MnAu₅Ga in Cmcm / r2SCAN meta-GGA / states at Fermi level with spin-orbit coupling: 0.31 per eV per atom
Ca₂MgPt₂Ga₃ in Cm / r2SCAN meta-GGA / states at Fermi level with spin-orbit coupling: 0.41 per eV per atom
LaIrPtP₂ in P4/nmm / r2SCAN meta-GGA / states at Fermi level with spin-orbit coupling: 0.37 per eV per atom / cohesive energy with spin-orbit coupling: 5.59 eV/atom
BaCu₂Sb₂ in I4/mmm / r2SCAN meta-GGA / states at Fermi level with spin-orbit coupling: 0.24 per eV per atom
YHfAl₄ in F4̄3m / r2SCAN meta-GGA / states at Fermi level with spin-orbit coupling: 0.27 per eV per atom / cohesive energy with spin-orbit coupling: 4.58 eV/atom
Y₄GeSb₂Se in P2/m / r²SCAN+rVV10 / states at Fermi level with spin-orbit coupling: 0.13 per eV per atom
Ca₃IrGa₃Ge₂ in P6̄2m / r2SCAN meta-GGA / states at Fermi level with spin-orbit coupling: 0.62 per eV per atom
U2Cu4As5 in I4/mmm / r2SCAN meta-GGA / states at Fermi level with spin-orbit coupling: 0.55 per eV per atom
Sc₂Pt₃Al₉ in C2/c / r2SCAN meta-GGA / states at Fermi level with spin-orbit coupling: 0.27 per eV per atom / cohesive energy with spin-orbit coupling: 4.85 eV/atom
ScAgSn in P63mc / r2SCAN meta-GGA / states at Fermi level with spin-orbit coupling: 0.17 per eV per atom
ScVPt₆ in P4/mmm / r2SCAN meta-GGA / states at Fermi level with spin-orbit coupling: 0.61 per eV per atom / cohesive energy with spin-orbit coupling: 5.74 eV/atom
Y5SbTe5 in C2/m / r²SCAN+rVV10 / states at Fermi level with spin-orbit coupling: 0.32 per eV per atom
Au2ZnGa8 in C2/m / r2SCAN meta-GGA / states at Fermi level with spin-orbit coupling: 0.30 per eV per atom
Hf2VIr3 in R-3m / r2SCAN meta-GGA / states at Fermi level with spin-orbit coupling: 0.78 per eV per atom / cohesive energy with spin-orbit coupling: 6.86 eV/atom
Co₄NiPt in Pmmm / r2SCAN meta-GGA / states at Fermi level with spin-orbit coupling: 0.94 per eV per atom / cohesive energy with spin-orbit coupling: 4.70 eV/atom
Hg4InBr in P-1 / r2SCAN meta-GGA / states at Fermi level with spin-orbit coupling: 0.13 per eV per atom
Cu₂Au₅Al in Pbam / r2SCAN meta-GGA / states at Fermi level with spin-orbit coupling: 0.28 per eV per atom
Y₈PtTe₄Se₃ in R3̄m / r²SCAN+rVV10 / states at Fermi level with spin-orbit coupling: 0.28 per eV per atom
ZrIrSn in P-62m / r2SCAN meta-GGA / states at Fermi level with spin-orbit coupling: 0.15 per eV per atom
HgSiSe2 in I4/mcm / r²SCAN+rVV10 / states at Fermi level with spin-orbit coupling: 0.17 per eV per atom
La₃Pt₄In₂Ge₂ in P3̄m1 / r2SCAN meta-GGA / states at Fermi level with spin-orbit coupling: 0.43 per eV per atom
Y₄AsTeSe₂ in P2/m / r²SCAN+rVV10 / states at Fermi level with spin-orbit coupling: 0.39 per eV per atom
Ta₄Ru₂N in Fd3̄m / r2SCAN meta-GGA / states at Fermi level with spin-orbit coupling: 0.28 per eV per atom / cohesive energy with spin-orbit coupling: 7.38 eV/atom
MgZr₂Ir₂ in Immm / r2SCAN meta-GGA / states at Fermi level with spin-orbit coupling: 0.74 per eV per atom / cohesive energy with spin-orbit coupling: 5.88 eV/atom